Compound; Case; Theory; Remark; C_Q (e²qQ/h) of ¹⁷O [MHz]
reduced-density amorphous InGaZnO4 (ρ = 5.24 g cm⁻³); "O atom (bonded to 2 In and 2 Zn; 3.04 Å from the defect) at an O vacancy (charge 0; the missing O was bonded to 1 In, 1 Ga and 1 Zn; nearest metals In at 1.4 Å, Ga at 1.4 Å, Zn at 2.6 Å, Zn at 3.4 Å and Zn at 3.5 Å)"; LAK on r2SCAN geometries; "such values missed their lab check; a learned potential made the glass"; 3.46